First-principles data

formula, method, shortest Al–Rh bond length between adsorbate and surface [Å], shortest bond from adsorbate Al to surface Al [Å], shortest C–Rh bond length between adsorbate and surface [Å], length of the longest Al-C bond within the adsorbed species [Å], d(C–H) in the adsorbate [Å]
Al(CH3)2 on the mixed aluminum/rhodium-terminated RhAl (110) surface, rev-vdW-DF2, 2.41, 2.95, 2.30, 2.25, 1.10